Calculated properties

Compound & Case & Functional & Remark & Core-level Ga 2p3/2 binding energy (from the vacuum level of the adsorbate-free surface, calibrated to one measured line) [eV] \\
\hline
clean amorphous InGaZnO₄ & surface Ga atom (bonded to 3 O, and to Cl of the adsorbate; 1.9 Å below the adsorbate-free surface's top heavy atom) beside reacted SiH2Cl2 (split into ClH2Si (on O and Zn) and Cl (on Ga)), coverage 0.86 × 10¹⁴ cm⁻² & HSE06 ΔSCF on r2SCAN+rVV10 geometries & its lab check passed, but had no case like this; one small patch, and a learned potential made the glass; its calibration, in a metal, may not carry over; other products may be lower & 1123.45 \\